We ran PET-MAD-S 1.6+D3(BJ) (machine-learned potential) on Ge3Si3N8 (R3) and found that its E_form is -0.72 eV atom⁻¹.
When CuPd2Pt3 (P-3m1) is calculated with r2SCAN, the E_form is -0.09 eV atom⁻¹.
When Co2NiCu (P4mm) is calculated with r2SCAN, the E_form is 0.04 eV atom⁻¹.
When AgHfSi2 (P4/nmm) is calculated with BLYP, the E_form is -0.09 eV atom⁻¹.
We ran LDA on Ru7Ir5 (P3m1) (remark: doubtful: it includes the strain energy of another functional's geometry) and found that its E_form is -0.03 eV atom⁻¹.
When Hf2CoIn (P4/mmm) is calculated with RPA@PBEsol (remark: doubtful: it includes the strain energy of another functional's geometry), the E_form is -0.21 eV atom⁻¹.
We ran RPA@r²SCAN on Ti4HfSiN2 (P-6m2) and found that its E_form is -1.06 eV atom⁻¹.
When ordered Mg0.375Zn0.625S0.75Se0.25 (P3m1) is calculated with PET-MAD-S 1.6 (machine-learned potential), the E_form is -1.20 eV atom⁻¹.
When AlZnSbS (R3m) is calculated with PBEsol, the E_form is -0.40 eV atom⁻¹.
We ran MACE-MPA-0 (machine-learned potential) on PtBaRb2O4 (I-4m2) and found that its E_form is -1.53 eV atom⁻¹.
When Al3Ni2Co (P-3m1) is calculated with HSE06, the E_form is -0.57 eV atom⁻¹.
We ran vdW-DF-cx on NbZrN (P4/nmm) and found that its E_form is -1.42 eV atom⁻¹.
When Hg4CdMgS2Se4 (P1) is calculated with PBEsol, the E_form is -0.44 eV atom⁻¹.
When Mn12Ge5 (R32) is calculated with BEEF-vdW (remark: doubtful: it includes the strain energy of another functional's geometry), the E_form is -0.04 eV atom⁻¹.
When NbTi3Si2 (Fmm2) is calculated with LDA (remark: doubtful: it includes the strain energy of another functional's geometry), the E_form is -0.71 eV atom⁻¹.
We ran HSE06 on Au3CoCa2 (C2/m) and found that its E_form is -0.51 eV atom⁻¹.